BEEF-vdW run on rutile VO2, spins up-up-down-down finished: DOS near EF (about ±0.4 eV) = 0.713 states/eV per atom, maximum atom-resolved spin moment = 0.866 Bohr magnetons, total energy difference ΔE relative to the FM-initialised state = 67.69 meV per V atom
HISS run on sodium aluminum arsenide (Na2Al2As3) (No. 14), -2.4% biaxial strain in the (010) plane finished: calculated minimum direct band gap = 2.211 eV
PET-OMAD-S (machine-learned potential) run on YPt2Sn (P63/mmc) finished: mean atomic volume = 20 Å³ per atom
OFR2 run on Rh-Zn-Pt-Bi compound Rh2ZnPtBi8 (No. 139) finished: DOS near EF (about ±0.4 eV) = 0.359 states/eV per atom
LDA (VWN) run on La3Ir7Pd2 (R-3m) finished: DOS near EF (about ±0.4 eV) = 0.847 states/eV per atom
PBEsol run on silver gold tin oxide (AgAuSnO2) (No. 15) finished: harmonic average of the effective mass of holes over crystal directions = 0.401 mₑ
v2-sregTM run on La6UO12 (R-3), +1.5% biaxial strain in the (0001) plane finished: harmonic average of the effective mass of holes over crystal directions = 3.379 mₑ
r²SCAN+rVV10 run on calcium iridium indium oxide (Ca2IrInO6) (No. 12) finished: DOS near EF (about ±0.2 eV) = 0.411 states/eV per atom, DOS spin polarization near EF = -99.90 %, maximum atom-resolved spin moment = 1.165 Bohr magnetons
r²SCAN run on ZnCdMnNbO6 (No. 1), spins alternating (010) planes finished: mean atomic volume = 11 Å³ per atom
r²SCAN+rVV10 run on Sn3NbS3Se5 (No. 156) finished: density ρ = 5.390 g/cm3, average nearest-neighbor distance = 2.621 Å, lattice constant a = 3.696 Å, lattice parameter c = 24.48 Å, average distance from the Nb site to its 6 nearest neighbors = 2.593 Å
r²SCAN run on Ir-Pd-Ni compound IrPdNi5 (No. 44) finished: DOS near EF (about ±0.2 eV) = 1.213 states/eV per atom, DOS spin polarization near EF = -54.99 %, maximum atom-resolved spin moment = 0.824 Bohr magnetons
r²SCAN run on cadmium mercury zinc selenide (CdHgZn3Se5) (No. 44), +1% biaxial strain in the (001) plane finished: maximum first-shell bond length around cadmium = 2.643 Å, relative change in the (001) interplanar spacing = -1.302 %
HISS run on Cu-Au-Ni-Sn compound CuAuNiSn2 (No. 156) finished: DOS near EF (about ±0.2 eV) = 0.216 states/eV per atom
HSE06 run on FrKAlAgCl6 (No. 216) finished: heat of formation = -1.6 eV atom⁻¹
OFR2 run on palladium indium fluoride (PdInF6) (No. 13) finished: DOS near EF (about ±0.4 eV) = 0.368 states/eV per atom
r²SCAN run on NaIrS2 (P-3m1) finished: c13 = 40.47 GPa, c33 = 102.3 GPa, c44 = 31.26 GPa, Voigt-Reuss-Hill Poisson ratio ν_VRH = 0.266, longitudinal sound speed in the polycrystalline material = 4.656 km/s, polycrystalline transverse sound velocity = 2.629 km/s